DFT results

In7PAs4Sb2 (space group R3m), neutral As-on-In antisite (site 3 of 7), 42-atom cell
functional: r2SCAN+rVV10
computed energy gap between occupied and unoccupied states: 0.058 eV

(110) orthorhombic ScNbCo$_2$Sb$_2$ surface (space group Pmn2$_1$, no. 31), 11.3 Å thick layer
functional: SOGGA
ionization potential (IP): 3.91 eV

(010) orthorhombic TiMoAl$_2$ surface (space group Imm2, no. 44), 10.5 Å thick layer
functional: optB88-vdW
electronic DOS in a window of about ±0.2 eV centered on the Fermi energy: 0.689 states/eV per atom

hexagonal CaY$_2$Cu$_6$ (space group P6/mmm, no. 191)
functional: HISS
electronic DOS in a window of about ±0.2 eV centered on the Fermi energy: 0.417 states/eV per atom